First-principles data

With r²SCAN, we obtain for AgTaF₆ (space group #132) a dNN(Ta–F) of 1.91 Å and a dNN(Ag–F) of 2.40 Å.
Calculations on RbSb (space group P21/c) with r²SCAN with spin–orbit coupling yield a SOC-induced valence-band spin splitting of 0.00 meV, a valence-band linear Rashba/Dresselhaus spin-splitting coefficient of 0.00 eV Å, a magnitude of the conduction-band spin splitting of 0.00 meV and a spin-splitting coefficient αCB of 0.00 eV Å.
With r²SCAN with spin–orbit coupling, we obtain for Na2RaSnS4 (space group I-42m) an Eg (r2SCAN+SOC) of 2.98 eV.
Calculations on Cu (space group Im-3m) with r²SCAN yield an electronic density of states at the Fermi level N(EF) of 0.30 per eV per atom.
Calculations on Li₇VAs₄ (space group #15) with HSE yield a theoretical smallest direct band-gap energy Eg,dir of 1.82 eV and a theoretical band gap in the presence of spin-orbit coupling of 1.67 eV.
Calculations on Ba6RhBi2 (space group P21/c) with r²SCAN+rVV10 yield a formation enthalpy of -0.71 eV atom⁻¹.
With r²SCAN, we obtain for KCN₇ (space group #14) a modulus of rigidity (G) of 5.5 GPa, a Young's modulus of 14.7 GPa, a Poisson ratio of 0.34, a volumetric mass density of 1.87 g cm⁻³, an inverse volume compressibility of 13.3 GPa and a universal anisotropy index A^U of 2.8.
Calculations on Mg₃Rh₂Au (space group #123) with r²SCAN yield a dNN(Mg–Rh) of 2.66 Å and a dNN(Mg–Au) of 2.80 Å.